{"compound": "wurtzite AlN with Sr on 8.33% of the cation sites and Ge on 8.33% of the cation sites", "system": "stress-free, one quasi-random Al40Sr4Ge4N48 cell, uniform polarization reversal through the layered hexagonal structure", "method": "DFT (PBEsol)", "remark": "not checked against measurements", "switching barrier [meV per formula unit]": 273.3, "energy of the reversed state relative to the start, with the dopants left in place [meV per formula unit]": 5.1, "spontaneous polarization (half the charge switched along c) [μC/cm²]": 129.5}
{"compound": "bare (010) surface of NiSi (space group Pnma, b < a and b < c)", "system": "Si atom (bonded to 3 C and N; one of 2 alike) of intact adsorbed SiMe3(NHSiMe3), adsorption density 0.44 nm⁻²", "method": "PBEsol ΔSCF on r2SCAN+rVV10 geometries", "remark": "not checked against measurements; the thin slab distorts; the surface is metastable, as it has a lower form; at best metastable, as a reacted form is lower", "core-level Si 2p3/2 binding-energy shift (relative to Si bonded to N and 3 C in gaseous SiMe3(NHSiMe3), after adding the adsorbate-free surface's work function) [eV]": 0.40}